Computed values

compound  system  method  H-H distance at the transition state (a bond that the reaction forms) [Å]  Al-N distance at the transition state (a bond that the reaction forms) [Å]  N-H distance at the transition state (a bond that the reaction breaks) [Å]  Al-H distance at the transition state (a bond that the reaction breaks) [Å]  lower bound on the transition state's imaginary frequency [cm-1]
AlN(10-10), with one NH2 on each top Al and one H on each top N  reaction N-H* + AlH3(NEtMe2) → N-AlH2(NEtMe2)* + H2 (first ligand exchange), 0.93 nm² cell  r2SCAN+rVV10  0.97  2.03  1.38  1.86  711